Simulation summary

* wurtzite AlN (space group P63mc), Ru on Al's site, charge +2, spin 1/2, about Cs symmetry, nucleus: Ru with 4 N at 1.86 to 1.96 Å, part of the defect and with the most spin: r²SCAN on HSE06 geometries (remark: transition-metal guests' couplings missed their lab check; the orbital term is left out, and may be large) A<sub>iso</sub>(¹⁰¹Ru) 53.7 MHz, ¹⁰¹Ru uniaxial hyperfine parameter (A∥ − A<sub>iso</sub>)/2 -26.3 MHz